Computed values

Q: What does rev-vdW-DF2 give for the band of the bend of OH bonded to Si (mixed with the Si-O stretch of OH bonded to Si; motion of the slab's own bonds; the higher in wavenumber of 2 such; 3 modes per cell) at the reacting site before the step O-SiMe3* + Si2Cl6 → O-Si(SiCl3)Cl2* + SiMe3Cl (earlier: SiMe3(NMe2) binds at O-H and loses NMe2 as HNMe2; SiCl3 = trichlorosilyl) on hydroxylated α-cristobalite SiO₂(101) (single silanols, 4.9 OH/nm²) (simulation cell of 1.6 nm²) (remark: such values missed their lab check in r2SCAN+rVV10)?
A: The intensity-weighted centroid of the harmonic frequencies is 973 1/cm.